Simulation summary

According to harmonic transition-state theory on optB88-vdW//rev-vdW-DF2, the reaction CCHCH2CC* + O* → CCHCHCC* + OH* on Ru(0001) (remark: the same calculation in rev-vdW-DF2 missed its lab check on barriers) has a log10 of the forward rate constant in s⁻¹ (200 °C, per site at unit coverages) of -2.7, a log10 of the forward rate constant in s⁻¹ (300 °C, per site at unit coverages) of 0.1, a log10 of the forward rate constant in s⁻¹ (400 °C, per site at unit coverages) of 2.0 and a log10 of the backward rate constant in s⁻¹ (300 °C, per site at unit coverages) of 4.5.
At the harmonic transition-state theory on rev-vdW-DF2 level, MoBr3(a) → MoBr2(a) + Br(a) on the Mo(111) facet (remark: this method missed its lab check on barriers; the saddle is mainly another motion than the bond's breaking) shows a log10 of the forward rate constant in s⁻¹ (200 °C) of 11.2, a log10 of the forward rate constant in s⁻¹ (300 °C) of 11.4, a log10 of the forward rate constant in s⁻¹ (400 °C) of 11.5 and a log10 of the backward rate constant in s⁻¹ (300 °C, per site at unit coverages) of 9.7.